Neutral antisite cobalt on the lutetium sublattice (Co_Lu) in MnCoLuSi2 (space group I-4m2) (25-atom host supercell, chemical potentials taken from the elemental phases) was studied in DFT-PBE (remark: doubtful), where its defect formation enthalpy ΔH_f equals 3.67 eV.
Within PBE+D3(BJ), the (0 1 0) facet of KNO3 phase IV (space group Pnma) (thickness t = 7.9 Å) is found to have an electron affinity (EA) of 3.57 eV.
Within DFT-PBEsol, InGa3N4 (space group Cm) is found to have a volume of 12.3 Å3/atom.
Within DFT-PBEsol, the (10-10) facet of InScN2 (space group R-3m) (thickness t = 5.6 Å) is found to have a work function Φ of 4.64 eV.
A sheet of 3R-MoSSe (space group R3m) (2 layers) was studied in PBE+D2, where its calculated direct band gap equals 1.115 eV.
Within DFT-PBE, the (0001) facet of hcp Cd (thickness t = 11.3 Å) (remark: doubtful) is found to have a near-Fermi-level density of states (DOS, window half-width ≈ 0.2 eV) of 0.197 states/eV per atom.
A sheet of GeSb2SeTe3 (space group R3m) (1 layer) was studied in DFT (LDA) (remark: doubtful), where its electron affinity (EA) equals 4.42 eV.
Within DFT-PBE, the (11-20) surface of Pb2SSe (space group R-3m) (4.2 Å film) (remark: doubtful: it includes the strain energy of another functional's geometry) is found to have a surface energy σ of 0.16 J/m2.